## interstitial O near the a-Al2O3/a-InGaZnO4 interface, 2.3 Å into the amorphous Al2O3 from interface 1, bonded to 1 Al + 1 In + 1 O at charge +1, bonded to 2 Al + 1 In at charge -2
HSE06 results
remark: one site in one model; includes a wider rearrangement of the stack; not converged with the cell's size; this method missed its lab check
transition level above valence band of amorphous Al2O3 (0/-2): 1.27 eV
transition level below conduction band of amorphous Al2O3 (0/-2): 4.17 eV